Task: estimate the PBEsol ΔSCF on HSE06 geometries result for the mean line of the regular O atoms inside the amorphous Al2O3 in a stack of Al2O3 on In-terminated InP(001) (remark: one small model of the interface).
Answer: binding energy Eb of oxygen 1s electrons from the top of the InP valence band, anchored to one experimental line 530.43 eV

Q: What does rev-vdW-DF2//r2SCAN+rVV10 give for bis(dimethylamino)dimethylsilane adsorbed on amorphous Ta2O5 with 4.7 OH per nm² (1.27 nm² cell) (remark: not checked against measurements; one patch of a glass that a learned potential made; the slab has a lower form)?
A: The adsorption energy for molecular (undissociated) adsorption, negative if favourable is -1.24 eV.

Q: What does rev-vdW-DF2 give for the Langmuir–Hinshelwood reaction between Al(CH3CH(CH2)CH3)2* and ScCl3* yielding Al(CH3CH(CH2)CH3)2Cl* and ScCl2* on the Al/Sc-terminated Al3Sc(111) slab?
A: The length of the breaking Sc-Cl bond in the transition state is 4.10 Å, the forming Al-Cl bond distance at the TS is 2.67 Å, the absolute value of the transition-state imaginary frequency, frozen slab is 37 1/cm, the Q_ads^TS (Bader, net) is -0.78 e and the ZPE(TS) − ZPE(reactant state) is -0.02 eV.

Q: What does PBE0-D3(BJ)/SMD//B3LYP-D4 give for the splitting of Si(GeH3)(OH)2-GeH3 (model cluster for SiGe) at its Si–Ge bond by the HF2⁻ anion together with the NH4⁺ cation in aqueous medium (3 additional explicit water molecules, 1 M preassociated etchant, associative pathway) (remark: this method missed its lab check; ωB97M-V's barriers for Ge and SiGe are far above those from measured etch rates)?
A: The effective activation Gibbs energy at 25 °C (maximum rise above the lowest preceding minimum, reactants included) is 45.5 kJ mol⁻¹ and the base-10 logarithm of the per-bond Eyring rate in s⁻¹ at 25 °C and a pre-associated etchant concentration of 1 mol L⁻¹ is 4.8.

Task: estimate the transition-state theory on r2SCAN+rVV10 result for the reaction Ru(EtCp)2 → Ru(EtCp)* + EtCp* (Ru(EtCp)2 = bis(ethylcyclopentadienyl)ruthenium) at a full inhibitor layer of hexanethiol (bound by HexSH → C6H13S* + ½ H2; 6.1 per nm²), less one molecule per cell, on clean Cu(111) surface (in-plane cell area 1.48 nm², pressure of the gas 10 Pa) (remark: not checked against measurements; from a constrained structure, not a true saddle; the final products' energy is unknown; the inhibitors move aside, over an unknown barrier; with estimated vibrations).
Answer: log₁₀ of the net reaction rate per surface site (s⁻¹) at 150 °C, side reactions ignored -65.3, log₁₀ of the net reaction rate per surface site (s⁻¹) at 250 °C, side reactions ignored -52.9 and log₁₀ of the net reaction rate per surface site (s⁻¹) at 350 °C, side reactions ignored -44.5

Task: estimate the optB88-vdW//rev-vdW-DF2 result for 1,3-CHD/Ru(10-11) (chd: 1,3-cyclohexadiene) (remark: the same calculation in rev-vdW-DF2 missed its lab check; some starts fell apart, so it may be short-lived).
Answer: adsorption energy E_ads (negative = bound) -2.50 eV and ΔE_form (ref. CH4(g) and H2(g)) 4.01 eV

Task: estimate the DFT-r2SCAN result for a vacancy–chlorine defect pair (V(O)–Cl(O)) in bixbyite Sc2O3 (in the energetically most favorable arrangement on its migration route) (remark: a rival form or path lies close; not checked against measurements).
Answer: lowest principal value of the force dipole tensor at defect charge q = +3, Fermi level at the top of the valence band (positive when it dilates the crystal) 7.5 eV, intermediate principal double-force moment of the defect (elastic dipole, positive = expansive), charge +3, Fermi level at the top of the valence band 18.1 eV and largest principal elastic dipole component, q = +3, Fermi level referenced to and set at the VBM (positive sign for lattice dilation) 20.4 eV

Task: estimate the ωB97M-V//r2SCAN+rVV10 result for the reaction SiMe2(NMe2)2 → SiMe2(NMe2)* + NMe2* (SiMe2(NMe2)2 = bis(dimethylamino)dimethylsilane) on hydroxylated m-ZrO2(-111) with 4.5 × 10¹⁴ bridging OH/cm² (simulation cell cross-section 1.33 nm²) (remark: not checked against measurements).
Answer: reaction energy from the separated reactants to the adsorbed products, with the surface annealed -1.32 eV

Task: estimate the DFT (LDA) result for antimony-doped ZrO2 in the polar Pca2_1 phase, Sb on 6.25% of cation sites with compensating V_O on 1.56% of O sites (at zero stress, single quasirandom Zr30Sb2O63 supercell without domain walls, tensor axes: 1 long axis, 3 along P (P = 0 in fluorite)) (remark: not checked against measurements).
Answer: piezoelectric modulus d33 -3.1 pm/V, piezoelectric modulus d31 -0.9 pm/V, piezoelectric modulus d32 -3.1 pm/V, piezoelectric modulus d15 -2.4 pm/V, piezoelectric modulus d24 8.9 pm/V and clamped-film piezoelectric coefficient d33,f along c -4.49 pm/V

Task: estimate the r2SCAN with HSE06 band edges result for the chromium interstitial in zinc-blende GaP (F-43m) (μi = μi(pure element) for every species) (remark: a lower state may be missing; not checked against measurements).
Answer: defect formation energy with EF halfway between the VBM and CBM 2.09 eV and equilibrium charge state for a mid-gap Fermi level 1 e

Q: What does scalar-relativistic LDA give for an isolated P⁰–Ti⁰ atom pair (lowest-lying state found, classical elastic scattering, repulsive part of the interaction, vs. relative kinetic energy) (remark: not checked against measurements)?
A: The diffusion cross section at 100 eV is 3.10 Å², the diffusion cross section at 300 eV is 1.86 Å², the diffusion cross section at 1000 eV is 0.843 Å² and the diffusion cross section at 3000 eV is 0.374 Å².

Task: estimate the r2SCAN+rVV10 result for Si2H6 adsorbed on the clean RuAl(110) surface (coverage 1.00 per nm², reacted: split into 2 × SiH (on Ru) and 4 × H (on Ru), 4 Si-H and 1 Si-Si bonds opened) (remark: some Bader basins are ill defined).
Answer: net atomic (Bader) charge on the original adsorbate atoms -0.55 e